When tetragonal Ti<sub>4</sub>RhPd in #123 (-1% isotropic strain within the (001) plane) is calculated with PET-OMat-S (machine-learned potential), the strain energy is 1.721 meV/atom and the mean biaxial stress (tension positive) is -1.675 GPa.